Computed values

Compound	Space group	Case	Functional	Remark	Result
CoSiTa4	P4/mcc, tetragonal	neutral missing Si atom (v_Si), 24-atom cell, from the pure elements	PET-MAD-S 1.6 (machine-learned potential)	-	defect formation energy 3.1 eV
AlBa3O5	I4/mcm, tetragonal	Zn-for-Al substitution (Zn_Al), 1 in 8	r2SCAN	-	mean density of states in a window of roughly ±0.4 eV centred on E_F 0.844 states/eV per atom
RbCdCO3F	P-6c2	Na substituting for Rb, 1 in 6	PET-MAD-S 1.6 (machine-learned potential)	-	substitution energy 0.7 eV
AlNiTi2	I4/mmm, tetragonal	(100)-oriented surface, 8.2 Å film	HSEsol	doubtful: it includes the strain energy of another functional's geometry	surface formation energy 2.0 J m⁻²
Ba2HgSb2	Cmc2_1, orthorhombic	(100)-oriented surface, 9.7 Å film	GAM	-	electron affinity χ 2.8 eV
As2Cr2Sr	I4/mmm, tetragonal	neutral missing Cr atom (v_Cr), 25-atom cell	r2SCAN	not the ground state	mean density of states in a window of roughly ±0.4 eV centred on E_F 0.520 states/eV per atom; spin polarization ratio near the Fermi energy -5.29 %; total spin moment per cell 23.84 μB; largest atomic spin magnetic moment 2.944 μB
In2Ni3PdZr2	P-4m2, tetragonal	neutral missing Ni atom (v_Ni) (site 3 of 3), 32-atom cell	HISS	-	mean density of states in a window of roughly ±0.4 eV centred on E_F 0.485 states/eV per atom
BaCu3O4	Cmmm, orthorhombic	Mn-for-Cu substitution (Mn_Cu) (site 2 of 2), 1 in 12	HSE06	doubtful	calculated widest gap in the density of states around E_F 2.008 eV; calculated E_LUMO − E_HOMO 0.000 eV; total spin moment per cell 8 μB; largest atomic spin magnetic moment 3.902 μB
Ge2IrMg4Rh	P-6m2, hexagonal	(11-20)-oriented surface, 6.4 Å film	HSE06	-	calculated band gap E_g 0.0 eV
HfTaS2Se2	P2/m	-	r2SCAN+D3(BJ)	-	mean density of states in a window of roughly ±0.4 eV centred on E_F 0.361 states/eV per atom
AuCuPd2Sn4	P-3m1, trigonal	(10-10)-oriented surface, 10.7 Å film	PBEsol	-	workfunction 4.3 eV
C7MoNb4Ta2	R-3m, rhombohedral	-	r2SCAN	-	lattice parameter along the a axis 3.153 Å; lattice constant c 54.04 Å